Simulation summary

Formula & Space group & Functional & Remark & Energy of mixing from CaO3 and MgO3 in the Aea2 structure [meV/atom] \\
\hline
CaMgO6 & C2, monoclinic & PBEsol+D3(BJ) & doubtful: it includes the strain energy of another functional's geometry & -13.50 \\